At the r2SCAN meta-GGA level, Au3Yb5 [I4/mcm] shows a shear elastic modulus of 18.5 GPa, an E of 49.7 GPa, a Poisson's ratio of 0.34, a calculated density of 11.7 g/cm3, a bulk modulus of 51.0 GPa and a Ranganathan–Ostoja-Starzewski anisotropy index of 0.59.
At the r²SCAN + spin-orbit coupling level, GaPO4·H2O [C2/c] shows a band gap Eg including spin-orbit coupling (r2SCAN) of 5.15 eV.
At the r2SCAN meta-GGA level, In4Sc4Y5 [I4/m] shows a plasma energy of 1.67 eV, an rms band velocity at the Fermi level of 2.05 ×10⁵ m/s, a ρ0λ product of 39.6 ×10⁻¹⁶ Ω m², a lowest plasma frequency ωp of 1.49 eV, a plasma frequency along the direction where it is highest of 1.98 eV and a ρλ product along the best axis of 28.6 ×10⁻¹⁶ Ω m².
According to r²SCAN+U, Nb2O9Sr3Ti [P-3m1] has an interband part of Im ε(ω) at a photon energy of 3 eV of 0.66 and an interband part of Im ε(ω) at a photon energy of 5 eV of 3.4.
At the HSE06 hybrid DFT level, Fe2Rb3S4 [Pnma] shows a theoretical band gap of 2.5 eV.
According to r²SCAN + spin-orbit coupling, K2O6S3 [Pnma] has a spin-splitting energy ΔE (VB) of 0.00 meV, an α (VB spin splitting) of 0.00 eV Å, a spin-splitting energy ΔE (CB) of 0.00 meV and a conduction band spin splitting parameter αc of 0.00 eV Å.
At the r2SCAN meta-GGA level, Al2MnNi8 [C2/m] shows a formation enthalpy of -0.3 eV/atom.
At the r²SCAN+rVV10 level, Ba2Bi2PSc2 [I4/mmm] shows a real part ε1 of the complex permittivity for 633 nm light of 10 and an ε″(633 nm) of 11.